DFT results

With r²SCAN, we obtain for the (0001) surface of Ni3AuBi8 (R-3) (3.7 Å film) a mean distance to the nearest neighbour of 2.817 Å, a distance between the film's outermost nuclei of 2.162 Å and a shortest distance between two atoms of 2.760 Å.
With PBEsol, we obtain for a (001) film of YCoAl2 (about 14 Å thick, with Ge for the outermost Al) a mean distance to the nearest neighbour of 2.475 Å, a height between the outermost atoms of 12.62 Å and a distance from a replaced site to the nearest atom of the rest of the film of 2.341 Å.
With HSE06+D3, we obtain for a sheet of MgCd2Cl6 (C2/m) (1 layer) a mean distance to the nearest neighbour of 2.570 Å, a height between the outermost atoms of 2.917 Å, a lattice constant a of 3.777 Å and a lattice constant b of 19.73 Å.
With HSE06+D3, we obtain for a 2D form of InSbSeTe2 (R-3m) (number of layers: 2) a mean distance to the nearest neighbour of 2.911 Å, a height between the outermost atoms of 16.83 Å and a mean spacing of the layers of 9.961 Å.
Calculations on Ti5In (10-10) (P-62m) (17.5 Å thick film) with r²SCAN yield a mean distance to the nearest neighbour of 2.821 Å, a distance between the film's outermost nuclei of 15.91 Å and a shortest distance between two atoms of 2.717 Å.
With HSE06, we obtain for K4AgCl5 (100) (I4) (14.3 Å thick film) a mean distance to the nearest neighbour of 2.874 Å, a distance between the film's outermost nuclei of 13.95 Å and a shortest distance between two atoms of 2.601 Å.
With PBEsol, we obtain for CrCo4 (110) (I4/m) (7.7 Å thick film) (remark: doubtful) a mean distance to the nearest neighbour of 2.374 Å, a distance between the film's outermost nuclei of 6.753 Å and a shortest distance between two atoms of 2.342 Å.
Calculations on a (110) film of Co5Pt4 (about 11 Å thick ({100} on the underlying cubic axes), with Ni for the outermost Co) with PBEsol yield a mean distance to the nearest neighbour of 2.469 Å, a height between the outermost atoms of 9.027 Å and a distance from a replaced site to the nearest atom of the rest of the film of 2.416 Å.
Calculations on a (001) surface slab of Au2Al (ca. 11 Å thick, outermost gold exchanged for zinc) with PBEsol yield a mean distance to the nearest neighbour of 2.679 Å, a height between the outermost atoms of 9.111 Å and a distance from a replaced site to the nearest atom of the rest of the film of 2.719 Å.
Calculations on SrInSn4 (010) (Immm) (10.5 Å thick film) with PBEsol yield a mean distance to the nearest neighbour of 3.063 Å, a distance between the film's outermost nuclei of 9.951 Å and a shortest distance between two atoms of 2.952 Å.
Calculations on VFeSb (11-20) (P63/mmc) (8.7 Å thick film) with PBEsol (remark: doubtful) yield a mean distance to the nearest neighbour of 2.542 Å, a distance between the film's outermost nuclei of 7.456 Å and a shortest distance between two atoms of 2.486 Å.
With PBEsol, we obtain for LiFeN (100) (Pmn21) (5.7 Å thick film) a mean distance to the nearest neighbour of 1.848 Å, a distance between the film's outermost nuclei of 4.778 Å and a shortest distance between two atoms of 1.779 Å.
Calculations on anticotunnite Mg2Si (010) (6.3 Å thick film) with r²SCAN yield a mean distance to the nearest neighbour of 2.648 Å, a distance between the film's outermost nuclei of 4.678 Å and a shortest distance between two atoms of 2.634 Å.
Calculations on a (001) surface slab of CaCo4Sn6 (around 9 Å in thickness, indices relative to the ordered structure's axes, outermost Sn exchanged for Pb) with PBEsol yield a mean distance to the nearest neighbour of 2.588 Å, a height between the outermost atoms of 9.123 Å and a distance from a replaced site to the nearest atom of the rest of the film of 2.711 Å.
With PBEsol, we obtain for a (100) film of ZrAu2 (about 7 Å thick, with Cu for the outermost Au) a mean distance to the nearest neighbour of 2.620 Å, a height between the outermost atoms of 4.883 Å and a distance from a replaced site to the nearest atom of the rest of the film of 2.627 Å.
Calculations on MgB4 (001) (Pnma) (11.1 Å thick film) with r²SCAN yield a mean distance to the nearest neighbour of 1.816 Å, a distance between the film's outermost nuclei of 9.647 Å and a shortest distance between two atoms of 1.624 Å.
With r²SCAN, we obtain for the (010) surface of MgPd3P (P21/m) (5.9 Å film) a mean distance to the nearest neighbour of 2.358 Å, a distance between the film's outermost nuclei of 3.992 Å and a shortest distance between two atoms of 2.246 Å.
Calculations on CoPTe (100) (Pmn21) (5.4 Å thick film) with r²SCAN yield a mean distance to the nearest neighbour of 2.247 Å, a distance between the film's outermost nuclei of 4.166 Å and a shortest distance between two atoms of 2.113 Å.
Calculations on La2PtSi2 (010) (C2/m) (8.6 Å thick film) with PBEsol yield a mean distance to the nearest neighbour of 2.624 Å, a distance between the film's outermost nuclei of 6.679 Å and a shortest distance between two atoms of 2.335 Å.
With r²SCAN, we obtain for Ba2LuWO6 (110) (Fm-3m) (8.8 Å thick film) a mean distance to the nearest neighbour of 2.117 Å, a distance between the film's outermost nuclei of 8.341 Å and a shortest distance between two atoms of 1.791 Å.
With r²SCAN, we obtain for Ta2W3 (11-20) (R-3m) (9.0 Å thick film) a mean distance to the nearest neighbour of 2.691 Å, a distance between the film's outermost nuclei of 6.772 Å and a shortest distance between two atoms of 2.642 Å.
With r²SCAN, we obtain for V3Mo (110) (Cmcm) (14.6 Å thick film) a mean distance to the nearest neighbour of 2.487 Å, a distance between the film's outermost nuclei of 13.22 Å and a shortest distance between two atoms of 2.278 Å.
Calculations on TiRhAs (10-10) (P-62m) (22.3 Å thick film) with r²SCAN yield a mean distance to the nearest neighbour of 2.501 Å, a distance between the film's outermost nuclei of 21.02 Å and a shortest distance between two atoms of 2.402 Å.
Calculations on Hg3ZnSe2Te2 (11-20) (R3m) (6.6 Å thick film) with r²SCAN yield a mean distance to the nearest neighbour of 2.610 Å, a distance between the film's outermost nuclei of 5.062 Å and a shortest distance between two atoms of 2.427 Å.